crystal & space group & method & result \\
\hline
Rb$_2$U$_2$TiSe$_6$ & C2/m & r2SCAN+rVV10 & electric field gradient V$_{zz}$ at Rb -5.20 ×10²¹ V/m²; rubidium electric field gradient (EFG) asymmetry parameter 0.12; magnitude of e²qQ/h at the Rb site 16.8 MHz; highest nuclear quadrupole resonance frequency of rubidium 8.41 MHz; electric field gradient V$_{zz}$ at Ti 1.26 ×10²¹ V/m²; titanium electric field gradient (EFG) asymmetry parameter 0.31 \\
Ba$_7$Cr(BO$_3$)$_6$ & P$\bar{1}$ & r2SCAN+U & electric field gradient V$_{zz}$ at Cr -7.01 ×10²¹ V/m²; chromium electric field gradient (EFG) asymmetry parameter 0.30; magnitude of e²qQ/h at the Cr site 25.4 MHz; highest nuclear quadrupole resonance frequency of chromium 12.9 MHz \\
NbPd$_{12}$Sn$_3$ & P4/mmm & r2SCAN & electric field gradient V$_{zz}$ at Nb 1.53 ×10²¹ V/m²; niobium electric field gradient (EFG) asymmetry parameter 0.00; magnitude of e²qQ/h at the Nb site 11.9 MHz; highest nuclear quadrupole resonance frequency of niobium 1.98 MHz \\
YSc$_4$Si$_4$ & P2$_1$2$_1$2$_1$ & r2SCAN & electric field gradient V$_{zz}$ at Y 4.32 ×10²¹ V/m²; yttrium electric field gradient (EFG) asymmetry parameter 0.21 \\
TlPdCl$_3$ & Pm$\bar{3}$m & r2SCAN & electric field gradient V$_{zz}$ at Tl 0.00 ×10²¹ V/m²; electric field gradient V$_{zz}$ at Pd 0.00 ×10²¹ V/m²; electric field gradient V$_{zz}$ at Cl 22.1 ×10²¹ V/m²; chlorine electric field gradient (EFG) asymmetry parameter 0.00; magnitude of e²qQ/h at the Cl site 43.6 MHz; highest nuclear quadrupole resonance frequency of chlorine 21.8 MHz \\
K$_2$NaTlF$_6$ & Fm$\bar{3}$m & r2SCAN & electric field gradient V$_{zz}$ at K 0.00 ×10²¹ V/m²; electric field gradient V$_{zz}$ at Na 0.00 ×10²¹ V/m²; electric field gradient V$_{zz}$ at Tl 0.00 ×10²¹ V/m²; electric field gradient V$_{zz}$ at F 8.26 ×10²¹ V/m²; fluorine electric field gradient (EFG) asymmetry parameter 0.00 \\
RbCaIBr$_2$ & P4mm & r2SCAN+rVV10 & electric field gradient V$_{zz}$ at Rb 0.86 ×10²¹ V/m²; rubidium electric field gradient (EFG) asymmetry parameter 0.00; magnitude of e²qQ/h at the Rb site 2.76 MHz; highest nuclear quadrupole resonance frequency of rubidium 1.38 MHz; electric field gradient V$_{zz}$ at Ca 1.56 ×10²¹ V/m²; calcium electric field gradient (EFG) asymmetry parameter 0.00 \\
Sr$_2$AgZn$_4$Al$_3$ & P$\bar{4}$m2 & r2SCAN & electric field gradient V$_{zz}$ at Sr 1.41 ×10²¹ V/m²; strontium electric field gradient (EFG) asymmetry parameter 0.79; magnitude of e²qQ/h at the Sr site 10.4 MHz; highest nuclear quadrupole resonance frequency of strontium 1.64 MHz; electric field gradient V$_{zz}$ at Ag 8.92 ×10²¹ V/m²; silver electric field gradient (EFG) asymmetry parameter 0.00 \\
Zr$_5$Sb$_3$S & P6$_3$/mcm & r2SCAN & electric field gradient V$_{zz}$ at Sb 14.9 ×10²¹ V/m²; antimony electric field gradient (EFG) asymmetry parameter 0.22; magnitude of e²qQ/h at the Sb site 195 MHz; highest nuclear quadrupole resonance frequency of antimony 57.9 MHz; electric field gradient V$_{zz}$ at S -2.74 ×10²¹ V/m²; sulfur electric field gradient (EFG) asymmetry parameter 0.00 \\
BTe$_3$O$_3$F$_{15}$ & P6$_3$/m & r2SCAN+rVV10 & electric field gradient V$_{zz}$ at B 2.35 ×10²¹ V/m²; boron electric field gradient (EFG) asymmetry parameter 0.00; magnitude of e²qQ/h at the B site 2.31 MHz; highest nuclear quadrupole resonance frequency of boron 1.15 MHz; electric field gradient V$_{zz}$ at Te -4.53 ×10²¹ V/m²; tellurium electric field gradient (EFG) asymmetry parameter 0.29 \\
LiCdInCl6 & P-31c & r2SCAN & electric field gradient V$_{zz}$ at In 0.47 ×10²¹ V/m²; indium electric field gradient (EFG) asymmetry parameter 0.00; magnitude of e²qQ/h at the In site 8.79 MHz; highest nuclear quadrupole resonance frequency of indium 1.47 MHz; electric field gradient V$_{zz}$ at Cl 13.2 ×10²¹ V/m²; chlorine electric field gradient (EFG) asymmetry parameter 0.74 \\
C20H18Cr & P21/c & r2SCAN+rVV10 & electric field gradient V$_{zz}$ at Cr -4.43 ×10²¹ V/m²; chromium electric field gradient (EFG) asymmetry parameter 0.39; magnitude of e²qQ/h at the Cr site 16.1 MHz; highest nuclear quadrupole resonance frequency of chromium 8.24 MHz \\
FrGdZnTe$_3$ & Cmcm & r2SCAN+rVV10 & electric field gradient V$_{zz}$ at Fr 10.1 ×10²¹ V/m²; francium electric field gradient (EFG) asymmetry parameter 0.46; electric field gradient V$_{zz}$ at Gd 5.07 ×10²¹ V/m²; gadolinium electric field gradient (EFG) asymmetry parameter 0.23; magnitude of e²qQ/h at the Gd site 156 MHz; highest nuclear quadrupole resonance frequency of gadolinium 78.5 MHz \\
In$_6$Ga$_3$Sn & R32 & r2SCAN & electric field gradient V$_{zz}$ at Sn 4.63 ×10²¹ V/m²; tin electric field gradient (EFG) asymmetry parameter 0.00 \\
La12In3Bi & P4/mmm & r2SCAN & electric field gradient V$_{zz}$ at Bi 0.50 ×10²¹ V/m²; bismuth electric field gradient (EFG) asymmetry parameter 0.00; magnitude of e²qQ/h at the Bi site 5.10 MHz; highest nuclear quadrupole resonance frequency of bismuth 0.850 MHz \\
Y2Mg & Cmcm & r2SCAN & electric field gradient V$_{zz}$ at Mg -0.23 ×10²¹ V/m²; magnesium electric field gradient (EFG) asymmetry parameter 0.17; magnitude of e²qQ/h at the Mg site 1.09 MHz; highest nuclear quadrupole resonance frequency of magnesium 0.325 MHz \\